crystal, case, method, remark, enthalpy of reaction at 298 K [eV]
reaction RuCp2(g) + 5 N2H4(g) → Ru(s) + 10 HCN(g) + 10 H2(g), -, ωB97M(2) with measured sublimation enthalpies, the same calculation in ωB97M-V missed its lab check, 7.14
solid molybdenum formation via MoF6(g) + 3/2 N2H4(g) → Mo(s) + 3/2 N2(g) + 6 HF(g), -, ωB97M-V with measured sublimation enthalpies, this method missed its lab check, -1.75
reaction Rh(acac)3(g) + 9 HCOOH(g) → Rh(s) + 24 CO(g) + 39/2 H2(g), acac: acetylacetonate, ωB97M-V with measured sublimation enthalpies, this method missed its lab check, 20.05